Simulation summary

Calculations on LiTaRuSi (space group F-43m) with PBEsol+DMFT yield a highest long-lived on-site d-electron moment in the paramagnetic (PM) phase of 0.017 μB and a maximum instantaneous local moment of a d shell of 1.454 μB.

Calculations on Au substituting for Bi in rhombohedral BiFeO3 (space group R3c) (1 in 8) with PBEsol+DMFT yield a highest long-lived on-site d-electron moment in the paramagnetic (PM) phase of 4.692 μB and a maximum instantaneous local moment of a d shell of 4.721 μB.

Calculations on MnBiAsO5 (space group P-1) with PBEsol+DMFT yield a highest long-lived on-site d-electron moment in the paramagnetic (PM) phase of 4.851 μB and a maximum instantaneous local moment of a d shell of 4.866 μB.

With PBEsol+DMFT, we obtain for Ba2Mn2Rh2As3P (space group C2) a highest long-lived on-site d-electron moment in the paramagnetic (PM) phase of 1.213 μB, a maximum instantaneous local moment of a d shell of 2.350 μB and a quasiparticle mass enhancement factor m*/m_b of 2.053.

With PBEsol+DMFT, we obtain for Pb substituting for Ge in orthorhombic CuGeO3 (space group Pmma) (1 in 8) (remark: not the ground state) a highest long-lived on-site d-electron moment in the paramagnetic (PM) phase of 0.885 μB and a maximum instantaneous local moment of a d shell of 0.952 μB.

Calculations on Sc₂MnGaC (space group C2/m, monoclinic) with PBEsol+DMFT yield a highest long-lived on-site d-electron moment in the paramagnetic (PM) phase of 0.542 μB, a maximum instantaneous local moment of a d shell of 2.050 μB and a quasiparticle mass enhancement factor m*/m_b of 1.433.

Calculations on Ti₂Mn₂Ir₂ZnAl (space group P4̄m2, tetragonal) with PBEsol+DMFT yield a highest long-lived on-site d-electron moment in the paramagnetic (PM) phase of 2.374 μB and a maximum instantaneous local moment of a d shell of 2.869 μB.

With PBEsol+DMFT, we obtain for Mn replacing Ti (Mn_Ti) (site 2 of 2) in Ti₃CrN₄ (space group Pmmm, orthorhombic) (1 in 12) a highest long-lived on-site d-electron moment in the paramagnetic (PM) phase of 4.322 μB and a maximum instantaneous local moment of a d shell of 4.410 μB.

With PBEsol+DMFT, we obtain for the VRuCoGa (110) surface (space group F4̄3m, cubic) (8.2 Å film) a highest long-lived on-site d-electron moment in the paramagnetic (PM) phase of 0.417 μB, a maximum instantaneous local moment of a d shell of 1.941 μB and a quasiparticle mass enhancement factor m*/m_b of 1.446.

With PBEsol+DMFT, we obtain for a neutral Ar interstitial in SrCu3O4 (space group P4/mmm) (32-atom cell) a highest long-lived on-site d-electron moment in the paramagnetic (PM) phase of 0.840 μB and a maximum instantaneous local moment of a d shell of 0.932 μB.

With PBEsol+DMFT, we obtain for Au replacing Mn (Au_Mn) in manganese mononitride (space group I4/mmm, tetragonal) (1 in 16) a highest long-lived on-site d-electron moment in the paramagnetic (PM) phase of 3.566 μB and a maximum instantaneous local moment of a d shell of 3.765 μB.

With PBEsol+DMFT, we obtain for YRuSi (space group Pnma, orthorhombic) a highest long-lived on-site d-electron moment in the paramagnetic (PM) phase of 0.073 μB, a maximum instantaneous local moment of a d shell of 1.464 μB and a quasiparticle mass enhancement factor m*/m_b of 1.069.

With PBEsol+DMFT, we obtain for Zr₃RuFe₂ (space group P4/mmm, tetragonal) a highest long-lived on-site d-electron moment in the paramagnetic (PM) phase of 0.315 μB, a maximum instantaneous local moment of a d shell of 1.706 μB and a quasiparticle mass enhancement factor m*/m_b of 1.438.

With PBEsol+DMFT, we obtain for the NbCrTe₅ (100) surface (space group P2₁/m, monoclinic) (8.8 Å film) a highest long-lived on-site d-electron moment in the paramagnetic (PM) phase of 2.477 μB and a maximum instantaneous local moment of a d shell of 2.951 μB.

With PBEsol+DMFT, we obtain for a neutral missing F atom (V_F) (site 2 of 3) in CrGe₂F₆ (space group P1̄, triclinic) (36-atom cell) a highest long-lived on-site d-electron moment in the paramagnetic (PM) phase of 3.935 μB and a maximum instantaneous local moment of a d shell of 3.960 μB.

With PBEsol+DMFT, we obtain for Fe substituting for Mn in CdMnBr4 (space group R-3m) (1 in 4) a highest long-lived on-site d-electron moment in the paramagnetic (PM) phase of 4.876 μB and a maximum instantaneous local moment of a d shell of 4.888 μB.

With PBEsol+DMFT, we obtain for MgCrP₂O₇ (space group C2, monoclinic) a highest long-lived on-site d-electron moment in the paramagnetic (PM) phase of 3.928 μB and a maximum instantaneous local moment of a d shell of 3.967 μB.

With PBEsol+DMFT, we obtain for Ni₆In₂BiSb (space group P6̄m2, hexagonal) a highest long-lived on-site d-electron moment in the paramagnetic (PM) phase of 0.101 μB and a maximum instantaneous local moment of a d shell of 0.988 μB.

With PBEsol+DMFT, we obtain for D019 MoCo₃ (space group P6₃/mmc, hexagonal) a highest long-lived on-site d-electron moment in the paramagnetic (PM) phase of 0.257 μB and a maximum instantaneous local moment of a d shell of 1.770 μB.

Calculations on Ge substituting for Co in Co2HfSi2 (space group I4/mmm) (1 in 10) with PBEsol+DMFT yield a highest long-lived on-site d-electron moment in the paramagnetic (PM) phase of 0.158 μB and a maximum instantaneous local moment of a d shell of 1.347 μB.

With PBEsol+DMFT, we obtain for the Rh₄NiSi₂ (0001) surface (space group R3̄m, rhombohedral) (13.1 Å film) a highest long-lived on-site d-electron moment in the paramagnetic (PM) phase of 0.419 μB, a maximum instantaneous local moment of a d shell of 1.194 μB and a quasiparticle mass enhancement factor m*/m_b of 1.578.

Calculations on V₄PS₈ (space group F4̄3m, cubic) with PBEsol+DMFT yield a highest long-lived on-site d-electron moment in the paramagnetic (PM) phase of 0.566 μB and a maximum instantaneous local moment of a d shell of 1.869 μB.

With PBEsol+DMFT, we obtain for a (001) film of Fe₄Co₃ (about 10 Å thick ({100} on the underlying cubic axes), with Cr for the outermost Fe) a highest long-lived on-site d-electron moment in the paramagnetic (PM) phase of 4.214 μB and a maximum instantaneous local moment of a d shell of 4.325 μB.

Calculations on neutral antisite Cu on the Ga sublattice (Cu_Ga) in CuGaSi₂O₆ (space group R3, rhombohedral) (40-atom cell) with PBEsol+DMFT yield a highest long-lived on-site d-electron moment in the paramagnetic (PM) phase of 0.000 μB and a maximum instantaneous local moment of a d shell of 0.128 μB.